Computed values

compound & space group & case & theory & remark & result \\
\hline
indium gallium zinc oxide (ZnInGaO₄) & No. 160 & Mn atom occupying a Zn lattice site (Mn_Zn), 300 K, relaxation time approx., ordered approximant, 1e20 defects/cc, each with charge +1 and 4 unpaired e⁻, excl. free-carrier scattering & HSE06 (partly with r2SCAN force constants) + T-matrix and Boltzmann transport & the same calculation in r2SCAN missed its lab check on dopants that give free carriers; the defect's scattering is probably a little low; leaves out scattering by the defect's spin or reorientation; the real, disordered material conducts heat much less well & phonon frequency (below which 50% of the heat is carried) 1.7 THz; phonon mean free path (below which 50% of the heat is carried) 180 nm \\
monoclinic HfO2 & P21/c & Lu on Hf's site next to a vacancy of O, on the O site with 3 Hf neighbours at a mean 2.08 Å, net spin 0 μB at charge -1 and 1 μB at charge -2 & r2SCAN meta-GGA & the pair isn't bound at some charges; one charge would lose its carrier to a band; from an extrapolated curve; such values missed their lab check & relaxation energy (charge -2, from the geometry of charge -1) 0.61 eV; Huang Rhys factor (charge -2, from the geometry of charge -1) 15 \\
a shorted capacitor of wurtzite Al0.67Sc0.33N (0001) between Nb(111) electrodes & - & 8 cation planes thick, ordered alloy with zigzag chains of the rarer cation, bcc Nb strained to fit the film, abrupt single-domain model & r2SCAN+rVV10 & the same calculation in HSE06 missed its lab check; the electrode is strained by up to 5.3% & electron barrier (interface that the polarization points away from) 1.09 eV; electron barrier (interface that the polarization points toward) 0.88 eV; hole barrier (interface that the polarization points away from) 2.19 eV; hole barrier (interface that the polarization points toward) 2.40 eV \\
dissociation of adsorbed AlHCl₂ into adsorbed AlCl₂ and H on the Al/Ru-terminated RuAl(110) surface & - & - & harmonic transition-state theory on RPBE//rev-vdW-DF2 & - & log10 of the forward rate constant in s⁻¹ (200 °C) 12.5; log10 of the forward rate constant in s⁻¹ (300 °C) 12.7; log10 of the forward rate constant in s⁻¹ (400 °C) 12.8; log10 of the reaction probability per collision from the gas (300 °C) 0.0 \\
amorphous In-Ga-Zn oxide (In:Ga:Zn = 3:1:2) & - & 18 O atoms (those within 4 Å of the defect) at an O vacancy holding two H (charge 0; as two H on metals; the missing O was bonded to 4 In; nearest metals In at 2.1 Å, In at 2.2 Å, In at 2.5 Å, In at 2.5 Å and Ga at 3.6 Å) & r2SCAN meta-GGA & not checked against measurements; a learned potential made the glass & mean initial-state O 1s binding-energy shift (relative to the same atoms without the defect) 0.16 eV \\
amorphous Ga-Zn oxide (Ga:Zn = 1:1) & - & O vacancy holding one H (charge 0; as H on metal; the missing O was bonded to 3 Ga; nearest metals Ga at 1.9 Å, Ga at 2.0 Å, Ga at 2.4 Å, Zn at 2.9 Å and Zn at 3.4 Å) & LAK on r2SCAN geometries & not checked against measurements; a learned potential made the glass; it may ionize in a larger cell; this form is never the stable one in HSE06 & standard deviation of the whole ESR pattern from In, Ga and H hyperfine splittings 151.9 mT; standard deviation of the whole ESR pattern from In, Ga and H hyperfine splittings (without the nucleus that adds most) 58.1 mT; participation ratio of the spin (as a share of a cell of about 160 atoms) 0.035 \\
amorphous ternary oxide containing indium and zinc in a mole ratio of 1 to 2 & - & In atom (bonded to 6 O; 2.78 Å from the defect) at interstitial H (charge -1; as a hydroxyl; nearest metals Zn at 2.5 Å, Zn at 2.7 Å, In at 2.8 Å, Zn at 2.8 Å and In at 3.1 Å) & r2SCAN meta-GGA & not checked against measurements; a learned potential made the glass; it may ionize in a larger cell; metals trap two of the electrons, and in HSE06 such forms are almost never as stable as charge +1; includes a lasting rearrangement of the glass; without the cell's charged background, about 0.2 eV higher per unit of positive charge; with the core hole its sign may differ & initial-state In 1s binding-energy shift (relative to its element's mean in the defect-free film) -0.02 eV; initial-state In 1s binding-energy shift (relative to the same atom without the defect) -0.04 eV \\
zinc-blende cadmium sulfide & - & interstitial Ni (Niᵢ) & r2SCAN with HSE06 band edges & a lower state may be missing; such peaks were too low in GaN & emission peak if radiative (electron capture at charge +2) 0.85 eV \\